First-principles data

At the ωB97M-V//ωB97X-D3(BJ) level, gaseous In(allyl)Me (name: (allyl)(methyl)indium) shows a In 5p share of the orbital emptied by vertical ionization of 34 %, a C 2p share of the orbital emptied by vertical ionization of 30 %, a In 5s share of the orbital emptied by vertical ionization of 24 %, a share of the orbital emptied by vertical ionization that lies outside the free atoms' occupied shells of 6 % and a root-mean-square radius of the orbital emptied by vertical ionization of 2.2 Å.
According to PBEsol on r2SCAN+rVV10 geometries, a free-standing (001) slab of tetragonal (P42/nmc) HfO2 with 6 cation layers (indexed on a 3.6 × 3.6 × 5.2 Å cell, with 2 HF taken up on each face per 25 Å² cell) (remark: not checked against measurements; it may have no barrier to the lower form; only metastable) has a surface energy (mean of both faces, relative to the crystal and free HF at 0 K) of -0.54 J/m2, an energy relative to the bulk monoclinic (P21/c) phase and free HF at 0 K of -8.6 meV per cation and an energy change from the bare film (per HF taken up, negative if favorable) of -1.576 eV.
At the transition-state theory on r2SCAN+rVV10 level, the reaction Si-N + NH3 → Si-NH2 + H-N of one molecule with one Si-N bond in Si4O5N2 with an amorphous structure (at one 1.81 Å bond picked for a low transition state, with the attacked Si bonded to 2 O and 2 N, and the leaving N to 3 Si at angles of 86° and 150° to the bond) (remark: not checked against measurements; a learned potential made the glass; other bonds change too; may be several orders of magnitude too high; includes the molecule's move from another atom, where it may react more easily; no tunnelling or back reaction) shows a log10 of the rate constant in s⁻¹ (once the molecule is beside the bond, 25 °C) of -5.4.
According to G0W0 from r2SCAN + r2SCAN+rVV10 relaxation energies, Ti on Al's site in In3AlAs4 (P-43m) (an ordered alloy) (remark: spin-orbit coupling matters here, and is left out; less sure for a partly filled d or f shell; not converged with the cell's size; not checked against measurements) has a transition level above valence band (+1/0) of 1.00 eV.